Calculated properties

At the a learned potential, harmonic, on a structure that the potential relaxed and DFT didn't level, AlB2-type VB2 in P6/mmm (element: V) shows a wavenumber of the lowest-lying q = 0 optical phonon computed with an ML potential (negative for an unstable mode) of 492 cm^-1, a highest Γ-point phonon frequency without LO-TO splitting (machine-learning potential) of 940 cm^-1, a lowest phonon frequency at cell-doubling wavevectors from a machine-learning potential (negative if imaginary) of 240 cm^-1, a frequency of the most unstable phonon mode with a machine-learned interatomic potential (negative, or 0 if all modes are stable) of 0 cm^-1, a phonon ω_max (MLIP) of 973 cm^-1 and an average vibrational frequency calculated with a machine-learned force field of 544 cm^-1.

At the a learned potential, harmonic, on a structure that the potential relaxed and DFT didn't level, RbBiMo2O8 in P-3m1 shows a wavenumber of the lowest-lying q = 0 optical phonon computed with an ML potential (negative for an unstable mode) of -46 cm^-1, a highest Γ-point phonon frequency without LO-TO splitting (machine-learning potential) of 950 cm^-1, a lowest phonon frequency at cell-doubling wavevectors from a machine-learning potential (negative if imaginary) of -39 cm^-1, a frequency of the most unstable phonon mode with a machine-learned interatomic potential (negative, or 0 if all modes are stable) of -46 cm^-1 and a phonon ω_max (MLIP) of 963 cm^-1.